Computed values

scandium nitride (ScN) (P6_3/mmc)
functional: GLLB-SC
me*: 0.45 m0

Ba5Ni4CO13 (Pm)
functional: PBE+U
max. atomic spin moment ms: 1.580 μ_B

CoNiGeSi (Pmc2_1), applied [001]–[100] shear of +1.8%
functional: LDA
calculated band gap: 0.00 eV

ordered Sn0.25Ge0.75Te (Cm), (001)-plane biaxial strain: -1.2%
functional: SCAN
remark: doubtful
me*: 0.19 m0

indium gallium aluminum nitride (In2GaAl3N6) (Cm)
functional: PET-OMat-S (machine-learned potential)
enthalpy of formation: -0.75 eV atom⁻¹

InGa2Sb2As (P3m1), P = 6 GPa
functional: PET-OMat-S (machine-learned potential)
average volume per atom: 27.0 Å³ per atom

ordered Sn0.5Si0.5O2 (P2)
functional: BLYP
hole effective mass mh* harmonically averaged over directions: 5.092 m0

lithium lead niobium oxide (Li2PbNb2O7) (I4/mmm)
functional: MACE-MPA-0 (machine-learned potential)
average volume per atom: 12.5 Å³ per atom

BaTiO3 (Amm2), +1% biaxial strain in the (001) plane
functional: LDA
maximum first-shell bond length around oxygen: 2.109 Å
εzz (z normal to the (001) plane): -0.526 %

lead ruthenium niobium oxide (Pb2RuNbO6) (I4/m)
functional: PBEsol
DOS near EF (about ±0.2 eV): 0.336 states/eV per atom
near-EF spin polarization: -69.72 %
max. atomic spin moment ms: 0.749 μ_B

sodium copper oxide (Na3Cu5O4) (Cm), (001)-plane biaxial strain: -2.4%
functional: GW (G0W0@PBE)
calculated smallest valence-to-conduction band gap at the same k-point: 1.835 eV

lead aluminum zirconium oxide (PbAl2ZrO6) (R32)
functional: SevenNet-0 (machine-learned potential)
remark: without LO-TO splitting
highest Γ-point phonon frequency: 770 1/cm

YBaCuFeO5 (P4mm), -0.5% biaxial strain in the (001) plane
functional: PBE
remark: doubtful
εzz (z normal to the (001) plane): 0.664 %

orthorhombic MgSiN2 (Pna21), +2% biaxial strain in the (010) plane
functional: r2SCAN
hole effective mass mh* harmonically averaged over directions: 1.462 m0
E_strained − E_unstrained: 8.130 meV per atom
average in-plane stress (σxx + σyy)/2 (tensile > 0): 6.169 GPa

EuSiSb2 (P3m1)
functional: PBEsol
mean carrier speed at the Fermi energy: 2.707 10⁵ m/s
max. atomic spin moment ms: 6.728 μ_B

trigonal Te (P3121), +2% biaxial strain in the (0001) plane, other dimensions held
functional: CHGNet 0.3.0 (machine-learned potential)
remark: doubtful: it relaxed to a cell whose proportions differ from the given one's by over 8%
lowest optical phonon frequency at Γ (imaginary shown as negative): 11.82 1/cm

Zr3Si3N8 (Imm2)
functional: PBE
lattice constant a: 6.380 Å
cell parameter along the b axis: 6.954 Å
c-axis length: 7.524 Å
D_calc: 4.676 g/cm³
average distance from each atom to its closest neighbor: 1.809 Å

lead tin oxide (PbSnO3) (Amm2), (010)-plane biaxial strain: +0.75%
functional: LDA
E_strained − E_unstrained: 1.196 meV per atom
average in-plane stress (σxx + σyy)/2 (tensile > 0): 1.914 GPa

hafnium zirconium niobium nitride (HfZrNb2N4) (Pmm2)
functional: r2SCAN
calculated band gap: 0.00 eV

CsGeBrI2 (Pmm2)
functional: PBEsol
me*: 0.20 m0

AlB3N4 (Pmm2)
functional: rev-vdW-DF2
average volume per atom: 9.6 Å³ per atom

Ca4Te3Se (Pm-3m)
functional: PBEsol
average volume per atom: 29.9 Å³ per atom

2H-WTe2 (P6_3/mmc)
functional: rev-vdW-DF2
elastic tensor component C33: 47.71 GPa
elastic tensor component C44: 20.68 GPa
polycrystalline Poisson's ratio ν (Hill average): 0.183

GeO, sheet
functional: HSE06
electron affinity χ: 2.91 eV